DFT results

r2SCAN+D4 run on AuAsTe in Pca21 finished: calculated difference between the minimum direct gap and the fundamental band gap of the freestanding monolayer = 0.20 eV, depth of the highest occupied state below the vacuum level in an isolated layer = 5.14 eV, vacuum level difference across the freestanding monolayer = 0.31 eV, calculated band gap shift of the free-standing single layer relative to the bulk = 0.77 eV, net magnetic moment per unit area of a freestanding monolayer = 0 μB per nm²